Simulation summary

Q: What does r2SCAN give for TiCuIn (P6₃/mmc, #194)?
A: The bulk modulus is 118 GPa.

Task: estimate the HSE06 result for Rh₆CuNiAl₄ (I4/mmm, #139).
Answer: volume 13.0 Å³ per atom

Task: estimate the PBEsol result for Y3CuZn3Si2 (P-62m).
Answer: energy of formation -0.62 eV per atom

Task: estimate the SevenNet-0 (machine-learned potential) result for K₂VMnF₆ (Fm3̄m, #225).
Answer: lowest optical phonon at the zone centre (negative if imaginary) -43.83 cm⁻¹

Task: estimate the r2SCAN+SOC result for In₄N₃Sb (Pmm2, #25).
Answer: density of states within about 0.2 eV of the Fermi level 0.168 states/eV per atom

Task: estimate the HSE12s result for Ta₂V₃ (Fmmm, #69) (remark: without LO-TO splitting).
Answer: top optical phonon 289 cm⁻¹

Q: What does PBEsol give for BaSrZnAl (R3m)?
A: The resistivity at 300 K is 122.5 μΩ cm.

Task: estimate the LDA result for Ag₃PdCu₂Sn₂ (Amm2, #38).
Answer: density of states within about 0.2 eV of the Fermi level 0.330 states/eV per atom